| Formula | Space group | Case | Theory | Result |
|---|---|---|---|---|
| ZnMg2Se2S | Cmc2_1 | - | r2SCAN | a-axis lattice thermal conductivity at room temperature (r2SCAN, phonon BTE) 9.80 W/(m K); BTE-calculated b-direction phonon thermal conductivity κph at room temperature in r2SCAN 10.76 W/(m K); κL along c at room temperature (r2SCAN-BTE) 11.11 W/(m K); phonon mean free path at 50% cumulative lattice thermal conductivity at room temperature (BTE, r2SCAN) 143.6 nm; mean κ_lat at room temperature with no phonon–isotope scattering (r2SCAN phonon BTE) 10.97 W/(m K); r2SCAN BTE 4ph share of heat-carrying phonon scattering at room temperature 11.2 % |
| Mg-Zn compound Mg2Zn17 | R-3m | - | Meep, on r2SCAN | wire-grid extinction ratio (ER) at λ = 365 nm 29.2 dB; wire-grid polarizer transmittance at 365 nm 82 % |
| Hg5Pb | Pmmn | (102) surface | r2SCAN+rVV10 | vacuum work function 4.19 eV |
| Al2MgO4 spinel | Fd-3m | - | r2SCAN | (∂Eg/∂T)_V at T ≈ 300 K (fixed cell, r²SCAN phonons) -0.529 meV/K |